Simulation summary

DFT (PBEsol) predicts that TaAl3 (Cmmm) has an electronic density of states near the Fermi level (within about 0.2 eV) of 0.493 states/eV per atom and an avg. Fermi velocity vF of 5.486 10⁵ m/s.